[PBEsol ΔSCF on r2SCAN+rVV10 geometries] a-Al2O3 with OH coverage of 7.2 nm⁻², N atom (bonded to 2 H and C, and to Al of the surface) of intact adsorbed MeNH2, coverage 0.90 × 10¹⁴ cm⁻² (remark: one small patch, and a learned potential made the glass; the surface is metastable, as it has a lower form): N 1s binding energy (referenced to the vacuum level of the adsorbate-free surface, calibrated to one measured line) = 406.16 eV
[r²SCAN] fluorite calcium fluoride, vacancy on the fluorine sublattice (V_F), charge -1, atom: Ca with 7 F at 2.39 to 2.46 Å, 2.3 Å from the defect (remark: leaves out electrons in basins with no nucleus): ground-state partial charge on calcium from Bader analysis = 1.54 e
[transition-state theory on optB88-vdW//r2SCAN+rVV10] clean (111) surface of copper, reaction HfCp(NMe2)3 → C11H22HfN3* + H* (by C-H scission; HfCp(NMe2)3 = (cyclopentadienyl)tris(dimethylamido)hafnium) at a full inhibitor layer of methanethiol (bound by MeSH → CH3S* + ½ H2; 6.1 per nm²), less one molecule per cell,, lateral cell area 1.48 nm², under 10 Pa of gas (remark: not checked against measurements; a product has no bond to the surface, and might desorb; an unconfirmed saddle; assumes that the H is carried off; the inhibitors move aside, over an unknown barrier; with estimated vibrations): log10 of the net turnover frequency in s⁻¹ at 150 °C, neglecting competing reactions = -1.4, log10 of the net turnover frequency in s⁻¹ at 250 °C, neglecting competing reactions = -1.7, log10 of the net turnover frequency in s⁻¹ at 350 °C, neglecting competing reactions = -1.8
[PBEsol] rutile TiO2 with 4 interstitial H and 1 Ti vacancy in 16 formula units, most stable arrangement identified, unstressed, Cm (No. 8), ideal rutile frame with a ≤ b, mechanically clamped monodomain at 0 K (remark: the same calculation in r2SCAN+rVV10 missed its lab check; a very soft mode makes the permittivity uncertain along one axis; functionals disagree over twofold along one direction; functionals disagree on whether it's polar; the cell is polar, so this may be a frozen ferroelectric's response; undoped rutile TiO2 comes out much too soft): min. principal dielectric constant (static) = 145, second-largest eigenvalue of the total (electronic + ionic) dielectric tensor = 188, largest principal static dielectric constant = 1070